First-principles data

At the r2SCAN level, Sc3Ni2Ga3 (P-62m) shows an imaginary part of the dielectric constant due to interband transitions at 0.5 eV of 70, an imaginary part of the dielectric constant due to interband transitions at 0.75 eV of 43, an imaginary part of the dielectric constant due to interband transitions at 1 eV of 49, an imaginary part of the dielectric constant due to interband transitions at 1.25 eV of 28, an imaginary part of the dielectric constant due to interband transitions at 1.5 eV of 28 and an imaginary part of the dielectric constant due to interband transitions at 2 eV of 16. At the r2SCAN level, Ag$_{2}$AuSiS$_{4}$ (I-42m) shows an imaginary part of the dielectric constant due to interband transitions at 3 eV of 3.6 and an imaginary part of the dielectric constant due to interband transitions at 5 eV of 6.6. According to r2SCAN, SrMg$_{10}$Ag$_{2}$ (Fmmm) has an imaginary part of the dielectric constant due to interband transitions at 3 eV of 4.9 and an imaginary part of the dielectric constant due to interband transitions at 5 eV of 1.4. According to r2SCAN, LaRh$_{2}$GaSi (P4/nmm) has an imaginary part of the dielectric constant due to interband transitions at 3 eV of 13 and an imaginary part of the dielectric constant due to interband transitions at 5 eV of 7.4. At the r2SCAN level, La$_{6}$AlSi$_{2}$ (Immm) shows an imaginary part of the dielectric constant due to interband transitions at 0.5 eV of 63, an imaginary part of the dielectric constant due to interband transitions at 0.75 eV of 45, an imaginary part of the dielectric constant due to interband transitions at 1 eV of 38, an imaginary part of the dielectric constant due to interband transitions at 1.25 eV of 36, an imaginary part of the dielectric constant due to interband transitions at 1.5 eV of 27 and an imaginary part of the dielectric constant due to interband transitions at 2 eV of 21. At the r2SCAN level, SrRhPdGe2 (I-4m2) shows an imaginary part of the dielectric constant due to interband transitions at 3 eV of 11 and an imaginary part of the dielectric constant due to interband transitions at 5 eV of 5.7. According to r2SCAN, AgMnOSe (P4/nmm) has an imaginary part of the dielectric constant due to interband transitions at 3 eV of 6.1 and an imaginary part of the dielectric constant due to interband transitions at 5 eV of 4.8. According to r2SCAN, TiRhIrCu (F-43m) has an imaginary part of the dielectric constant due to interband transitions at 0.5 eV of 83, an imaginary part of the dielectric constant due to interband transitions at 0.75 eV of 30, an imaginary part of the dielectric constant due to interband transitions at 1 eV of 17, an imaginary part of the dielectric constant due to interband transitions at 1.25 eV of 29, an imaginary part of the dielectric constant due to interband transitions at 1.5 eV of 43 and an imaginary part of the dielectric constant due to interband transitions at 2 eV of 34. According to r2SCAN, Ti$_{3}$Pd$_{3}$GeSi$_{2}$ (P-62m) has an imaginary part of the dielectric constant due to interband transitions at 0.5 eV of 43, an imaginary part of the dielectric constant due to interband transitions at 0.75 eV of 42, an imaginary part of the dielectric constant due to interband transitions at 1 eV of 34, an imaginary part of the dielectric constant due to interband transitions at 1.25 eV of 29, an imaginary part of the dielectric constant due to interband transitions at 1.5 eV of 32 and an imaginary part of the dielectric constant due to interband transitions at 2 eV of 20. At the r2SCAN level, Li$_{2}$CaMg$_{10}$ (Fmmm) shows an imaginary part of the dielectric constant due to interband transitions at 0.5 eV of 136, an imaginary part of the dielectric constant due to interband transitions at 0.75 eV of 62, an imaginary part of the dielectric constant due to interband transitions at 1 eV of 34, an imaginary part of the dielectric constant due to interband transitions at 1.25 eV of 28, an imaginary part of the dielectric constant due to interband transitions at 1.5 eV of 21 and an imaginary part of the dielectric constant due to interband transitions at 2 eV of 12. At the r2SCAN level, Mn$_{3}$NiAl$_{4}$ (P4/mmm) shows an imaginary part of the dielectric constant due to interband transitions at 0.5 eV of 56, an imaginary part of the dielectric constant due to interband transitions at 0.75 eV of 44, an imaginary part of the dielectric constant due to interband transitions at 1 eV of 33, an imaginary part of the dielectric constant due to interband transitions at 1.25 eV of 27, an imaginary part of the dielectric constant due to interband transitions at 1.5 eV of 21 and an imaginary part of the dielectric constant due to interband transitions at 2 eV of 16. At the r²SCAN+rVV10 level, La$_{5}$Bi$_{4}$As (I4/mmm) shows an imaginary part of the dielectric constant due to interband transitions at 0.5 eV of 6.1, an imaginary part of the dielectric constant due to interband transitions at 0.75 eV of 11, an imaginary part of the dielectric constant due to interband transitions at 1 eV of 12, an imaginary part of the dielectric constant due to interband transitions at 1.25 eV of 12, an imaginary part of the dielectric constant due to interband transitions at 1.5 eV of 11 and an imaginary part of the dielectric constant due to interband transitions at 2 eV of 9.0. According to r2SCAN, LaIrSiN (P4/nmm) has an imaginary part of the dielectric constant due to interband transitions at 3 eV of 10 and an imaginary part of the dielectric constant due to interband transitions at 5 eV of 8.0. According to r2SCAN, Ti$_{2}$VAl (Cmcm) has an imaginary part of the dielectric constant due to interband transitions at 0.5 eV of 45, an imaginary part of the dielectric constant due to interband transitions at 0.75 eV of 35, an imaginary part of the dielectric constant due to interband transitions at 1 eV of 28, an imaginary part of the dielectric constant due to interband transitions at 1.25 eV of 26, an imaginary part of the dielectric constant due to interband transitions at 1.5 eV of 26 and an imaginary part of the dielectric constant due to interband transitions at 2 eV of 26. According to r²SCAN+U, BaAc$_{2}$Mn$_{2}$O$_{7}$ (I4/mmm) has an imaginary part of the dielectric constant due to interband transitions at 0.5 eV of 2.8, an imaginary part of the dielectric constant due to interband transitions at 0.75 eV of 4.1, an imaginary part of the dielectric constant due to interband transitions at 1 eV of 2.8, an imaginary part of the dielectric constant due to interband transitions at 1.25 eV of 4.9, an imaginary part of the dielectric constant due to interband transitions at 1.5 eV of 7.2 and an imaginary part of the dielectric constant due to interband transitions at 2 eV of 1.7. At the r2SCAN level, Ba$_{2}$Al$_{2}$Ge$_{2}$P (C2/m) shows an imaginary part of the dielectric constant due to interband transitions at 3 eV of 14 and an imaginary part of the dielectric constant due to interband transitions at 5 eV of 9.3.